With HSE06 + transition-state theory with a kT/h prefactor, we obtain for a Si dangling bond (backed by three O) near the interface of SiO2 on Si(001) (model 2) (2.6 Å into the amorphous SiO2 from interface 1, total charge 0, reaction: Si• + H2O → Si-OH + H) (remark: one path at one site in one model; the bonds that change differ from those named; the products have a lower arrangement; not checked against measurements) a log10 of the zero-point-corrected reverse rate per second (at 125 °C) of 0.5 and a log10 of the zero-point-corrected reverse rate per second (at 400 °C) of 5.8.